BeAg2GeS4 in #82, indium-for-germanium substitution (In_Ge), 1 in 4
functional: DFT (PBEsol)
substitutional energy: 0.36 eV

ordered InAs0.25Sb0.75 in #2, sulfur-for-arsenic substitution (S_As), 1 in 4
functional: DFT (PBEsol)
substitutional energy: -0.94 eV

ilmenite NiTiO3 in R-3, Cl substituting for O, 1 in 24
functional: HSE06 hybrid DFT
remark: not the ground state; doubtful: it includes the strain energy of another functional's geometry
substitutional energy: 4.08 eV

In2AlSb3 in #1, zinc-for-aluminum substitution (Zn_Al), 1 in 6
functional: DFT (PBEsol)
substitutional energy: 0.03 eV